Simulation summary

According to harmonic transition-state theory on optB88-vdW//rev-vdW-DF2, the reaction RuO(chd)* → Ru(chd)* + O* on Ru(0001) (chd: 1,3-cyclohexadiene) (remark: the same calculation in rev-vdW-DF2 missed its lab check on barriers; the barrier may be far too high, as the path may not begin at the reactant's lowest pose) has a log10 of the forward rate constant in s⁻¹ (200 °C) of 8.8, a log10 of the forward rate constant in s⁻¹ (300 °C) of 9.6, a log10 of the forward rate constant in s⁻¹ (400 °C) of 10.3 and a log10 of the backward rate constant in s⁻¹ (300 °C, per site at unit coverages) of 6.7.
At the r2SCAN-D4/SMD//B3LYP-D4 level, the aqueous cleavage of the Si-O bond of SiH(SiH3)2-OH (a cluster model of silicon) by F⁻ (3 additional explicit water molecules, 1 M etchant, associative mechanism) (remark: this method missed its lab check) shows a Gibbs energy of the reactant complex relative to the separated reactants (25 °C) of 15.3 kJ/mol, a Gibbs energy of the first transition state relative to the separated reactants (Si-F forms, 25 °C) of 43.5 kJ/mol, a Gibbs energy of the intermediate relative to the separated reactants (adduct, 25 °C) of 35.0 kJ/mol, a Gibbs energy of the second transition state relative to the separated reactants (Si-O breaks and 2 H transfers, 25 °C) of 75.9 kJ/mol and a Gibbs energy of the product complex relative to the separated reactants (25 °C) of 33.9 kJ/mol.
At the ωB97M-V/C-PCM//B3LYP-D4 with no outer waters level, the aqueous equilibrium [AlCl(H2O)5]²⁺ + Cl⁻ ⇌ [AlCl2(H2O)4]⁺ + H2O (remark: the same calculation in ωB97M-V/SMD missed its lab check; a structure keeps a stray imaginary mode) shows a log10 of the binding constant at 25 °C of 7.1.
At the B2GP-PLYP-D3(BJ)//ωB97X-D3(BJ) level, the gas-phase dissociation AlHMeCl → AlMeCl + H (remark: not checked against measurements) shows a bond dissociation energy at 0 K of 3.49 eV.
According to detailed balance with unit sticking on optB88-vdW//rev-vdW-DF2, CH3N(CH3)CH2C(CH3)O adsorbed on the Cu(111) surface (remark: the same calculation in rev-vdW-DF2 missed its lab check on binding energies) has a log10 of the desorption rate constant in s⁻¹ (200 °C) of 8.0, a log10 of the desorption rate constant in s⁻¹ (300 °C) of 9.7 and a log10 of the desorption rate constant in s⁻¹ (400 °C) of 10.9.
According to r2SCAN-D4//ωB97X-D3(BJ), the gas-phase dissociative ionization e⁻ + Si(NHMe) → Si⁺ + NHMe + 2 e⁻ (remark: not checked against measurements) has a thermochemical threshold energy at 0 K of 12.34 eV.
According to binary-encounter-Bethe (BEB) theory on Hartree-Fock orbitals with an ωB97M-V threshold, gaseous CrO2Br2 (name: dibromodioxochromium) (remark: not checked against measurements; its ionization threshold is unsure; Hartree-Fock's electronic state may differ from DFT's) has a total electron-impact ionization cross section at 100 eV of 11.8 Å², a total electron-impact ionization cross section at 200 eV of 9.66 Å², a total electron-impact ionization cross section at 500 eV of 5.85 Å² and a total electron-impact ionization cross section at 1000 eV of 3.60 Å².
According to scalar-relativistic LDA, a single gas-phase pair of neutral Xe and Pb atoms (lowest electronic state found, relative to the separated-atom limit) (remark: not checked against measurements; lacks spin-orbit coupling, which matters here) has an interaction energy (2 Å apart) of 8.926 eV, an interaction energy (2.2 Å apart) of 4.068 eV, an interaction energy (2.4 Å apart) of 1.627 eV, an interaction energy (2.6 Å apart) of 0.442 eV, an interaction energy (2.8 Å apart) of -0.090 eV and an interaction energy (3 Å apart) of -0.290 eV.
According to r2SCAN-D4//ωB97X-D3(BJ), the gas-phase ion-pair formation e⁻ + Ti(C5Me5)(OMe)3 → Ti(OMe)3⁺ + C5Me5⁻ + e⁻ (remark: not checked against measurements) has a thermochemical threshold energy at 0 K of 8.21 eV.
At the RPBE//rev-vdW-DF2 level, the reaction CCHCHC* → CHCHC* + C* on Si-terminated C54-TiSi2(111) (remark: not checked against measurements; the surface itself rearranges) shows a reaction energy (each species adsorbed separately) of 0.06 eV.
At the HSE06 on r2SCAN+rVV10 geometries level, Si-doped m-Hf0.5Zr0.5O2 (P21/c), 6.25 cat% Si (epitaxial constraint: polar phase (111), biaxial strain -1%, orientation of lowest energy for this phase, 1 SQS, Hf15Zr15Si2O64) (remark: not checked against measurements; the monoclinic phase is strongly distorted) shows an energy relative to the polar Pca21 film of -33.0 meV per formula unit.
According to harmonic transition-state theory on r2SCAN+rVV10//rev-vdW-DF2, the reaction AlH2(Me-amd)* → AlH2* + Me-amd* on Ir(111) (Me-amd: N,N'-dimethylacetamidinate) (remark: the same calculation in rev-vdW-DF2 missed its lab check on barriers; a bond is so stretched that an adsorbate may be little more than its pieces) has a log10 of the forward rate constant in s⁻¹ (200 °C) of 2.7, a log10 of the forward rate constant in s⁻¹ (300 °C) of 3.9, a log10 of the forward rate constant in s⁻¹ (400 °C) of 4.8 and a log10 of the backward rate constant in s⁻¹ (300 °C, per site at unit coverages) of 9.7.
According to RPBE at r2SCAN's lattice, a defect pair of an interstitial H atom and a Si vacancy (H_i–V_Si) in 4H-SiC (4H polytype, charge -3, Cs symmetry, local vibrational mode: the highest of 3 found about its light atoms, mainly a stretch of C-H) (remark: further local modes may be missing) has a harmonic wavenumber of 2889 cm-1.
According to r2SCAN on HSE06 geometries, C on O's site next to interstitial F in α-quartz SiO2 (P3221) (charge 0, spin 1/2, about C1 symmetry, nucleus: O with 2 Si at 1.61 to 1.62 Å, 3.47 Å from the atom with the most spin) has a quadrupole coupling eQVzz/h of ¹⁷O of -5.20 MHz and a net spin on the atom (in its Voronoi cell) of 0.006 electrons.
According to r2SCAN+rVV10, polar orthorhombic (Pca21) HfO2 with Si on 9.38% of the cation sites (relaxed lattice parameters and positions (zero stress), one Hf29Si3O64 SQS, no configurational averaging) (remark: the polar phase is strongly distorted; the cell is held, and may deform if free) has an effective polar phonon frequency of 258 cm-1.
At the PBEsol level, perovskite SrTiO3 with 1 Ce for Ti in 8 formula units (stress-free, space group R3, pseudocubic axes a ≤ b ≤ c) (remark: not checked against measurements; the cell is polar, so this may be a frozen ferroelectric's response; omits the quantum motion that keeps real SrTiO3 non-polar; includes local shifts around the defects) shows an ionic polarization from formal charges of 25.6 μC/cm².
At the HISS level, an O vacancy in amorphous In-Ga-Zn oxide (In:Ga:Zn = 1:1:4) (remark: a learned potential made the glass; leaves out levels buried in the valence band; some of its traps are shallow in r2SCAN, and may ionise in a larger cell) shows a standard deviation over sites of the filled Kohn-Sham defect level (charge 0) of 0.50 eV.
At the HSE06 on r2SCAN geometries level, an O atom (neighbours Ga at 1.86 Å (which has 3 O), Ga at 1.88 Å (4 O), In at 2.08 Å (5 O); 2.97 Å from the defect) at an O vacancy (charge +1; the missing O was bonded to 2 In and 1 Ga; nearest metals Ga at 1.8 Å, In at 2.3 Å, In at 2.4 Å, Ga at 3.2 Å and In at 3.4 Å) in low-density amorphous InGaZnO4 (5.24 g/cm³) (remark: a learned potential made the glass; this form is never the stable one in HSE06) shows a net s spin on the atom (in its PAW sphere) of 0.005 electrons and a net p spin on the atom (in its PAW sphere) of 0.040 electrons.
According to rev-vdW-DF2//r2SCAN+rVV10, the reaction Hf(NMe2)4 → C8H23HfN4* + H* (by C-H scission; Hf(NMe2)4 = tetrakis(dimethylamido)hafnium) at a full inhibitor layer of (diethylamino)trimethylsilane (bound by SiMe3(NEt2) → SiC7H18N* + ½ H2; 2.0 per nm²), less one molecule per cell, on clean tungsten (110) surface (slab cell with a surface area of 1.48 nm²) (remark: not checked against measurements; an unconfirmed saddle) has a transition-state energy (relative to the separated reactants) of -1.13 eV, an activation barrier (from the adsorbed state) of 0.19 eV and a shift of the transition-state energy by the inhibitor (inhibited less uninhibited surface, each at its best site) of 1.91 eV.
According to optB88-vdW//rev-vdW-DF2, CH3C(CH)N adsorbed on Ni(111) (remark: the same calculation in rev-vdW-DF2 missed its lab check) has a formation energy (against CH4(g), NH3(g) and H2(g)) of 2.95 eV.
According to scalar-relativistic r2SCAN, an isolated pair of neutral N and Ba atoms (lowest electronic state found, spin-unrestricted) has a net number of unpaired spins (1.8 Å apart) of 1.
According to r2SCAN with HSE06 band edges, B incorporated on the Se sublattice (B_Se) in zinc selenide (ZnSe) (growth conditions chosen to minimise the dopant's formation energy, chemical potentials of 0 eV (B) and -1.7 eV (Se) referenced to the elements) (remark: not checked against measurements) has a formation energy with Fermi level at valence band top (charge +1) of 3.56 eV, a formation energy with Fermi level at valence band top (charge 0) of 4.19 eV, a formation energy with Fermi level at valence band top (charge -1) of 5.27 eV, a formation energy with Fermi level at valence band top (charge -2) of 7.10 eV and a formation energy with Fermi level in mid gap of 4.06 eV.
At the r2SCAN+rVV10 level, polar orthorhombic (Pca21) ZrO2 with La on 6.25% of the cation sites and compensating vacancies on 1.56% of the O sites ((111) film, in-plane biaxial strain +2%, a single quasi-random Zr30La2O63 configuration) shows a mean Bader charge of La of 2.15 e, a mean Bader charge of Zr of 2.68 e and a mean Bader charge of O of -1.35 e.
According to r2SCAN molecular dynamics, a recoiling Al atom in Al2O3 (corundum structure, bonded to 6 O, 190-atom cell at 0 K, kicked about 3° off [10-10], 37° from pointing at a bonded neighbour, on a line that passes 0.6 Å from the Al atom 2.7 Å ahead, one trajectory after a recoil of 88.7 eV) has a time of the highest potential energy of 55.1 fs, a distance of the struck atom from its site (at the highest potential energy) of 2.99 Å, a closest Al-Al approach in the cell of 1.17 Å, a closest Al-O approach in the cell of 1.19 Å and a closest O-O approach in the cell of 1.68 Å.
At the PBEsol + Boltzmann transport with a constant relaxation time level, CaCu2Ge2 (I4/mmm) (r2SCAN structure) (remark: the same calculation in r2SCAN missed its lab check on Hall coefficients for a constant mean free path) shows an ordinary weak-field Hall coefficient at 295 K (negative if electron-like) (field along a) of 0.826 ×10⁻¹⁰ m³/C, an ordinary weak-field Hall coefficient at 295 K (negative if electron-like) (field along c) of -0.296 ×10⁻¹⁰ m³/C and an ordinary weak-field Hall coefficient at 295 K (negative if electron-like) (averaged over directions) of 0.452 ×10⁻¹⁰ m³/C.
At the ωB97X-D3(BJ) level, the transition state of the gas-phase ligand exchange MoO2F2 + SiH3N(CH3)2 → MoO2(N(CH3)2)F + SiH3F (on the singlet surface) shows a Mo-F distance (breaking bond) of 2.20 Å, a Mo-F Mayer bond order (breaking bond) of 0.28, a Si-N distance (breaking bond) of 2.01 Å, a Si-N Mayer bond order (breaking bond) of 0.59, a Mo-N distance (forming bond) of 2.07 Å and a Mo-N Mayer bond order (forming bond) of 0.67.
At the r2SCAN+rVV10 level, La,Ti-codoped m-Hf0.5Zr0.5O2 (P21/c), 6.25% La and 3.12% Ti per cation site, compensating V_O on 1.56% of O sites (relaxed lattice parameters and positions (zero stress), one Zr15Hf14La2TiO63 SQS, no configurational averaging) shows an effective coordination number of Ti of 5.2, a mean bond length of Ti of 1.966 Å, an effective coordination number of O of 3.3 and a mean bond length of O of 2.134 Å.
According to PBE0-D3(BJ), the gas-phase reaction Si2H6 + H2O → SiH2(SiH3)(OH) + H2 (remark: not checked against measurements; the barrier from the reactants' complex may be much higher) has an activation enthalpy at 298 K (one step, from separated reactants) of 140.3 kJ/mol and an activation entropy at 298 K and 1 bar (one step, from separated reactants) of -130 J/(mol K).
According to ωB97X-D3(BJ), gaseous SiF3(NH3)⁺ (singlet, cation of: amminetrifluorosilicon) has a Si-F distance (center to ligand) of 1.550 Å, a Si-N distance of 1.847 Å, a smallest F-Si-F angle of 114 degrees, a largest F-Si-F angle of 115 degrees and a F-Si-N angle of 104 degrees.
According to HSE06 (partly with r2SCAN force constants) + T-matrix and Boltzmann transport, Be incorporated on the In sublattice (Be_In) in indium phosphide (InP) (defect charge -1, concentration 1e20 cm⁻³, carrier-phonon scattering not included) (remark: the same calculation in r2SCAN missed its lab check on dopants that give free carriers; the defect's scattering is probably a little low) has a lattice thermal conductivity at 300 K (with only the defect's force-constant change) of 48.7 W/(m K).
At the rev-vdW-DF2 level, the reaction SiClOH* → OH* + SiCl* on Si-terminated tetragonal MoSi2(112) (remark: the surface itself rearranges) shows a O-Si distance in the transition state (breaking bond) of 2.47 Å, a magnitude of the transition state's imaginary frequency (rigid slab) of 48 cm-1, a net Bader charge on the adsorbate in the transition state of -0.85 e and a zero-point correction to the forward barrier of -0.02 eV.
At the r2SCAN ΔSCF on r2SCAN+rVV10 geometries level, a Si atom (in ClH2Si; bonded to 2 H and Cl, and to Si of the surface) of reacted SiH2Cl2 (split into ClH2Si (on Si) and Cl (on Si)) on bare (100)-oriented silicon surface with asymmetric dimers in a primitive (2×2) pattern (at a coverage of 0.85/nm²) (remark: its lab check passed, but had no case like this; other products may be lower) shows a core-level Si 2p3/2 binding energy (from the vacuum level of the adsorbate-free surface, calibrated to one measured line) of 106.03 eV, a core-level Si 2p3/2 binding-energy shift (relative to the substrate's own line) of 1.78 eV, an initial-state part of the Si 2p3/2 shift (relative to the substrate's own line) of 0.68 eV and a final-state (screening) part of the Si 2p3/2 shift (relative to the substrate's own line) of 1.10 eV.